formula	space group	case	method	remark	result
SnSi$_7$Ge$_8$	P3m1	neutral germanium monovacancy (site 2 of 4), 32-atom cell, from the pure elements	mBEEF	doubtful: it includes the strain energy of another functional's geometry	E$_f$ 3.96 eV
MnYGe	Pnma	neutral manganese monovacancy, 24-atom cell	PBEsol+DMFT	-	long-time d-shell moment in the paramagnet (maximum over sites) 3.531 Bohr magnetons; max. instantaneous d moment 3.678 Bohr magnetons
Zr$_3$Si$_2$Ge	C2/c	-	DFT (PBEsol)	-	mean atomic volume 17.6 Å³/atom
Sc10Sb5As3Se2	Pm	-	r2SCAN meta-GGA	-	avg. distance from Sb to its 6 NNs 2.885 angstrom; avg. distance from As to its 6 NNs 2.781 angstrom
W$_4$Ta$_3$N$_7$	P$\bar{6}$m2	-	DFT (PBEsol)	-	electronic DOS in a window of about ±0.4 eV centered on the Fermi energy 0.407 states/eV per atom; G$_{VRH}$ 206.0 GPa; Young's modulus E in the Hill approximation 524.5 GPa; C$_{11}$ 676.9 GPa; C$_{12}$ 191.5 GPa; C$_{13}$ 245.3 GPa
TiZr$_5$HfN$_7$	Cm	nitrogen-site chlorine (site 2 of 7), 1 in 21	r2SCAN meta-GGA	doubtful	energy of substitution 2.84 eV
Ag$_2$LiCsBr$_4$	I222	-	r2SCAN meta-GGA	-	directional harmonic mean hole mass ⟨1/m$_h$*⟩⁻¹ 0.823 mₑ
Cs$_2$GeAs$_2$	Ibam	arsenic-site sulfur, 1 in 12	DFT-LDA	-	total spin magnetic moment of the cell 0.984 Bohr magnetons; largest on-site spin moment 0.237 Bohr magnetons
InAg$_2$Y	-	(110)-oriented film, about 10 Å thick, with Cd for the outermost Ag	DFT (PBEsol)	-	average nearest-neighbour interatomic distance 2.962 angstrom; thickness excluding van der Waals radii 8.428 angstrom; distance from a substituted site to the nearest host atom in the film 3.013 angstrom
NaO	Cmce	neutral Na vacancy, 32-atom cell	r2SCAN meta-GGA	-	average outward movement of the atoms coordinating the defect site 0.083 angstrom; displacement d$_{max}$ of the most displaced host atom 0.158 angstrom
Sn$_3$In$_2$S$_7$	P2$_1$/m	neutral sulfur monovacancy (site 6 of 7), 48-atom cell, from the pure elements	optPBE-vdW	doubtful: it includes the strain energy of another functional's geometry	E$_f$ 1.57 eV
GeSiCSn	Pm	neutral carbon monovacancy (next to 1 Si), 32-atom cell, from the pure elements	r2SCAN meta-GGA	-	E$_f$ -0.01 eV